DFT results

[r²SCAN+rVV10//rev-vdW-DF2] the reaction CH3N(CH3)CH2CH2NCH3* → CH3N(CH3)CH2CH2NCH2* + H* on Al-terminated Ni2Al3(10-11) (remark: the same calculation in rev-vdW-DF2 missed its lab check; the barrier may be too low, as DFT didn't follow the whole path): energy barrier for the surface reaction from the adsorbed initial state = 1.16 eV
[r²SCAN+rVV10] Ru(0001)-(2×2) with 0.25 ML of O in hcp sites, surface Ru atom (bonded to O and 9 Ru, and to 2 C and Cr of the adsorbate; 0.9 Å below the adsorbate-free surface's top heavy atom; one of 3 alike) beside intact adsorbed Cr(CO)6, adsorption density 0.99 nm⁻² (remark: at best metastable, as a reacted form is lower): d(Ru–O) = 2.04 angstrom, lower end of the Ru–Ru bond-length range = 2.69 angstrom, Ru-Ru bond length (max) = 2.81 angstrom, distance from surface Ru to the bonded C atom of the adsorbate = 2.21 angstrom, distance from surface Ru to the bonded Cr atom of the adsorbate = 2.73 angstrom
[harmonic transition-state theory on r²SCAN+rVV10//rev-vdW-DF2] the reaction Si2H6* + Cl* → SiH3SiH2* + HCl* on Si-terminated CoSi2(111) precovered with 9.0 Cl per nm², 1.12 nm² cell (remark: the same calculation in rev-vdW-DF2 missed its lab check on clean surfaces' barriers; the surface itself rearranges; the layer rearranges into a higher form than its reference, and a lower one may exist; the barrier may be too high, as the path starts above the reactants' lowest state; may include a further rebuilding of the surface): log10 of the forward rate constant in s⁻¹ at 200 °C, per site at unit coverages = -11.5, log10 of the forward rate constant in s⁻¹ at 300 °C, per site at unit coverages = -7.5, log10 of the forward rate constant in s⁻¹ at 400 °C, per site at unit coverages = -4.7
[RPBE] twofold-coordinated O with a dangling bond (bonded to two Al) near the a-Al2O3/monolayer-MoS2 interface, 1.7 Å into the amorphous Al2O3 from interface 1, total charge 0, reaction: O-H + H′2 → O-H′ + HH′ (remark: one path at one site in one model; an end point may not be fully relaxed; not checked against measurements): relative energy of the final state (zero = neutral passivated site alone + H2 gas) = 0.44 eV
[LDA] NaCl-type MgO with 4 Sc on Mg sites and 2 vacant Mg sites in 16 formula units, lowest-energy arrangement found, stress-free, space group C2/m, pseudocubic axes with a ≤ b ≤ c, single domain at 0 K, clamped strain (remark: the same calculation in r2SCAN+rVV10 missed its lab check; r2SCAN+rVV10 misses the rise in permittivity seen in real (Be,Mg)O films): average static dielectric constant = 13.0, static κ along the a axis = 13.0, static εr along b = 13.0, static k value in the c direction = 13.0
[r²SCAN] low-density a-InGaZnO4 (ρ = 4.75 g/cm³), metal with a share of the trapped electrons at an O vacancy (charge 0) (remark: such values missed their lab check; a learned potential made the glass; some sites aren't minima in HSE06; some sites include a lasting rearrangement of the glass): ⁷¹Ga QCC magnitude (C_Q), avg. of 18 sites where the metal is Ga = 18.1 MHz, minimum absolute ⁷¹Ga quadrupolar coupling constant C_Q among 18 sites where that atom is Ga = 10.0 MHz, largest magnitude of the ⁷¹Ga quadrupole coupling constant C_Q over 18 sites where the metal is Ga = 27.1 MHz, std. dev. (1σ) of abs(C_Q) for ⁷¹Ga over 18 sites where the atom is Ga = 6.2 MHz
[HSE06] monoclinic HfO2 [P21/c], Sc on Hf's site next to Zr on Hf's site, charge 0, spin 1/2, about C1 symmetry, nucleus: Zr with 7 O at 2.02 to 2.28 Å, part of the defect, 3.77 Å from the atom with the most spin: ⁹¹Zr nuclear quadrupole coupling constant (NQCC) = -23.4 MHz, quadrupole asymmetry parameter = 0.12, site spin magnetisation (Voronoi-cell integration) = -0.001 electrons, d contribution to the site's PAW-sphere spin magnetisation = -0.001 electrons
[harmonic transition-state theory on optB88-vdW//rev-vdW-DF2] reaction SiH3N(CH3)2* → N(CH3)2* + SiH3* on Si-terminated IrSi(011) (axes b < a < c) precovered with 3.8 N(CH3)2 per nm², A = 1.57 nm² (remark: the same calculation in rev-vdW-DF2 missed its lab check on clean surfaces' barriers; the layer rearranges into a higher form than its reference, and a lower one may exist; it may split as it lands; only an estimate, as no saddle converged; may be too fast, as any rise to the separated fragments isn't counted): log10 k_fwd (s⁻¹) at 200 °C = 8.4, log10 k_fwd (s⁻¹) at 300 °C = 9.1, log10 k_fwd (s⁻¹) at 400 °C = 9.6
[PBEsol ΔSCF on r²SCAN+rVV10 geometries] α-cristobalite SiO2(101) with 4.9 single silanols per nm², surface O atom (bonded to Si, and to Sr of the adsorbate; 0.3 Å below the adsorbate-free surface's top heavy atom) beside reacted Sr(C5Me5)2 (split into C10H15Sr (on O) and C10H16 (with H from the slab, with no bond to the surface)), coverage 0.61 per nm² (remark: its lab check passed, but had no case like this; other products may be lower): O 1s BE (vs. E_vac of the adsorbate-free surface, one-point calibration to experiment) = 535.16 eV, binding energy offset of the oxygen 1s photoemission peak from the substrate's own peak = -2.79 eV
[rev-vdW-DF2] splitting of surface-bound SiH4 into surface-bound SiH3 and H on the Ni/Si-terminated (111) face of NiSi already carrying 8.6 CO adsorbates per square nanometer, A = 1.16 nm² (remark: this method missed its lab check on clean surfaces' barriers; the surface itself rearranges; the layer rearranges into a higher form than its reference, and a lower one may exist; the barrier may be too low, as DFT didn't follow the whole path; the clean surface's value is doubtful; it binds differently on the clean surface): transition-state destabilisation relative to the clean surface, both energies referenced to the gas (positive = less stable) = 0.96 eV
[HSE06 on r²SCAN geometries] sp²-bonded a-BN with one extra Al atom, defect charge +3, EF at mid-gap, mean over cells (lowest-energy site in each) (remark: not checked against measurements; the glass is a bond-switching model; the glass settled further in some cells; charge or spin leaves the guest in some cells; an electronic state is unsure): solution energy with a gas-phase Al atom as reference = -2.57 eV
[HSE06-D3(BJ)//r²SCAN+rVV10] ZnF2(110) plus one ZnF2 unit, reaction Zn* + 2 F* + 2 Si(CH3)3(OCH3)(g) → Zn(OCH3)2(g) + 2 SiF(CH3)3(g) at the added Zn atom (originally bonded to 5 F), cell area 1.65 nm² (remark: r2SCAN+rVV10 missed its lab check on which materials etch): total reaction energy per atom removed = 1.91 eV
[HSE06] HfZrO4 [Pc], strontium–tungsten defect pair (SrHf–WHf), polar o-phase, alternating Hf and Zr (001) layers, charge state -2, total spin S = 1, near-C1 point symmetry: net spin magnetization summed over all Hf sites = 0.02 electrons, net spin magnetization summed over all O sites = 0.41 electrons, net spin magnetization summed over all Sr sites = 0.00 electrons, net spin magnetization summed over all W sites = 1.51 electrons, net spin magnetization summed over all Zr sites = 0.06 electrons
[r²SCAN] BP (F-43m) with Mg on 6.25% of the B sites (2.7×10²¹ cm⁻³), periodic array of neutral dopants, at the undoped r2SCAN lattice (remark: the same calculation in HSE06 missed its lab check): SOC-induced change in optical effective mass (undoped host, rigid bands, same hole concentration) = 1 %
[r²SCAN ΔSCF on r²SCAN+rVV10 geometries] hydroxylated β-Ga2O3(010) surface with 5.8 terminal and 5.8 bridging OH groups per nm², surface Ga atom (bonded to 5 O, and to O of the adsorbate; 1.8 Å below the adsorbate-free surface's top heavy atom) beside intact adsorbed MeOH, adsorption density 0.73 nm⁻² (remark: its lab check passed, but had no case like this; its calibration, in a metal, may not carry over): Ga 2p3/2 BE (vs. E_vac of the adsorbate-free surface, one-point calibration to experiment) = 1122.58 eV
[ωB97M-V/SMD//B3LYP-D4] the aqueous oxidation of the Si-H bond of SiH2(SiH3)-H (a cluster model of silicon) by H2O2 with HCl, 3 further explicit waters, etchant at 1 mol/L, its parts already together, one-step oxidation (remark: this method missed its lab check; probably too high, as this functional overestimates saddles with a long O-O bond): maximum Gibbs energy rise from the reactants or any minimum to a later transition state at 25 °C = 145.0 kJ mol⁻¹, log10(k_Eyring/s⁻¹) per bond at 25 °C with 1 mol/L pre-associated etchant = -12.6